Calculated properties

LAK gives Ba$_2$ZnIn (P4/mmm) a formation energy of -0.36 eV/atom.

r²SCAN predicts that LiCuAl$_2$O$_4$ (R$\bar{3}$m) (periodic 2/2 multilayer) has an average volume per atom of 9.8 A^3/atom.

PET-OMat-S+D3(BJ) (machine-learned potential) gives Sc3InN4 (Pmmm) (+2.4% biaxial strain in the (010) plane) a lowest optical phonon frequency at Γ (imaginary shown as negative) of 113.1 cm⁻¹.

r²SCAN gives AuAg$_3$ (I4/mmm) ((001) in-plane biaxial strain of -3%) a lowest optical phonon frequency at Γ (imaginary shown as negative) of 85.91 cm⁻¹.

r²SCAN predicts that MgBeSe2 (P-4m2) has a highest zone-center phonon frequency of the computed cell of 507.5 cm⁻¹.

M08-HX gives Cd4Hg2STe5 (P3m1) (+2% biaxial strain in the (0001) plane) a theoretical minimum direct energy gap of 2.563 eV.

WC predicts that Ag$_2$Ga$_2$STe$_3$ (C2) has an average volume per atom of 27.7 A^3/atom.

HSE06 predicts that ScZn$_2$ (P$\bar{3}$m1) has a bulk modulus K of 78 GPa.

AM05 predicts that BaIn$_2$Sb (P4mm) has a D(E) averaged from about 0.2 eV below to about 0.2 eV above E$_F$ of 0.295 states/eV per atom, a mean Fermi speed of 5.629 10⁵ m/s, a direction-averaged Drude plasma frequency of 2.877 eV, a Drude plasma frequency for light polarized in the basal plane of 3.450 eV, a Drude plasma frequency for light polarized along c of 1.013 eV and a (ρλ)_avg over directions of 40.66 10⁻¹⁶ Ω m².

PET-MAD-S 1.6 (machine-learned potential) predicts that Mg$_2$ZnC$_3$N$_6$ (C2/m) (at 16 GPa) has a lowest optical phonon frequency at Γ (imaginary shown as negative) of 152.3 cm⁻¹.

MS2 predicts that Cs$_2$PdPt$_2$Se$_4$ (Fmmm) (remark: doubtful: it includes the strain energy of another functional's geometry) has a formation energy of -0.73 eV/atom.

PET-MAD-S 1.6 (machine-learned potential) predicts that Ta2ZnAl (Amm2) has a formation energy of -0.16 eV/atom.

PET-MAD-S 1.6 (machine-learned potential) predicts that Cd$_4$LaY (F$\bar{4}$3m) has a VRH shear modulus G of 41.68 GPa, a Hill Young's modulus E$_H$ of 101.0 GPa, a c$_{11}$ of 117.4 GPa, a c$_{12}$ of 28.67 GPa, a c$_{44}$ of 39.98 GPa and a VRH Poisson's ratio of 0.211.

PBEsol gives SrAgZnSi$_2$ (I$\bar{4}$m2) an average volume per atom of 19.0 A^3/atom.

HSE06 gives Ta4W (R-3m) (-4.5% uniaxial strain along [11-20]) a theoretical bandgap of 0.00 eV.

HISS predicts that KAlO2 (Pna21) has a lowest optical phonon frequency at Γ (imaginary shown as negative) of 68.13 cm⁻¹.